DFT results

InBGaAl2As5 (No. 160) by PET-OMAD-S (machine-learned potential) => shear modulus (Hill average) 35.29 GPa, Young's modulus (Hill average) 90.52 GPa, elastic constant C11 114.7 GPa, elastic constant C12 46.45 GPa, elastic constant C13 37.68 GPa, elastic constant C33 154.3 GPa
Co-Pt-Ni compound CoPt2Ni (No. 156) by PET-OMat-S (machine-learned potential) => shear modulus (Hill average) 69.38 GPa, Young's modulus (Hill average) 187.8 GPa, elastic constant C11 364.1 GPa, elastic constant C12 161.2 GPa, elastic constant C13 141.5 GPa, elastic constant C33 317.1 GPa